compound, space group, method, result
barium tin telluride BaSnTe2, "R-3m, No. 166", PBEsol, elastic stiffness coefficient c33 58.80 GPa; elastic stiffness coefficient c44 34.73 GPa; Poisson's ratio (Voigt–Reuss–Hill average) 0.276; polycrystalline longitudinal sound velocity 3.349 km s⁻¹; S-wave velocity of the polycrystalline material 1.862 km s⁻¹; θD from elastic constants 185.9 K
lanthanum ruthenium copper boride LaRuCuB2, "I-4m2, No. 119", PBEsol, elastic stiffness coefficient c33 163.5 GPa; elastic stiffness coefficient c44 66.14 GPa; free-carrier plasma energy averaged over all directions 4.213 eV; ab-plane unscreened plasma frequency 3.718 eV; Drude ħω_p (c-axis component) 5.060 eV; ρ0λ averaged over transport directions 13.28 10⁻¹⁶ Ω m²